Calculated properties

Cu (Fm-3m), Ru-O pair (Ru on Cu's site and interstitial O), supercell size: 108 sites by RPBE on rescaled r2SCAN geometries (remark: not checked against measurements; only an order of magnitude, with no vibrational entropy) -> base-10 logarithm of the mass-action constant for pair formation at 100 °C (dilute solution, concentrations per host atom) 1.7, base-10 logarithm of the mass-action constant for pair formation at 400 °C (dilute solution, concentrations per host atom) 1.6
Al (Fm-3m), H-O pair (interstitial H and interstitial O), supercell size: 108 sites by DFT (r2SCAN) (remark: not checked against measurements; only an order of magnitude, with no vibrational entropy) -> base-10 logarithm of the mass-action constant for pair formation at 100 °C (dilute solution, concentrations per host atom) 2.8, base-10 logarithm of the mass-action constant for pair formation at 400 °C (dilute solution, concentrations per host atom) 1.9
Mo (Im-3m), F-O pair (F off-centre on a vacant Mo site and interstitial O), 108-site supercell by DFT (r2SCAN) (remark: not checked against measurements; may include binding to the vacancy beside F; the interaction reaches far, so further shells and periodic images may matter; only an order of magnitude, with no vibrational entropy) -> base-10 logarithm of the mass-action constant for pair formation at 100 °C (dilute solution, concentrations per host atom) 35.4, base-10 logarithm of the mass-action constant for pair formation at 400 °C (dilute solution, concentrations per host atom) 19.4
Ir (Fm-3m), Ti-N pair (Ti on Ir's site and interstitial N), supercell size: 108 sites by PBEsol on rescaled r2SCAN geometries (remark: not checked against measurements; only an order of magnitude, with no vibrational entropy) -> base-10 logarithm of the mass-action constant for pair formation at 100 °C (dilute solution, concentrations per host atom) 5.2, base-10 logarithm of the mass-action constant for pair formation at 400 °C (dilute solution, concentrations per host atom) 3.2
NiAl (Pm-3m), O-O pair (O off-centre on a vacant Ni site), CsCl-type, supercell with 108 lattice sites by DFT (r2SCAN) (remark: not checked against measurements; may include binding to the vacancy beside O; the two sharing one site, which wasn't tried, may be lower; the interaction reaches far, so further shells and periodic images may matter; only an order of magnitude, with no vibrational entropy) -> base-10 logarithm of the mass-action constant for pair formation at 100 °C (dilute solution, concentrations per host atom) 17.7, base-10 logarithm of the mass-action constant for pair formation at 400 °C (dilute solution, concentrations per host atom) 9.6
CuAl2 (I4/mcm), Ti-H pair (Ti on Al's site and interstitial H), structure: θ phase, supercell size: 96 sites by RPBE on rescaled r2SCAN geometries (remark: not checked against measurements; the interaction reaches far, so further shells and periodic images may matter; only an order of magnitude, with no vibrational entropy) -> base-10 logarithm of the mass-action constant for pair formation at 100 °C (dilute solution, concentrations per host atom) 2.8, base-10 logarithm of the mass-action constant for pair formation at 400 °C (dilute solution, concentrations per host atom) 2.1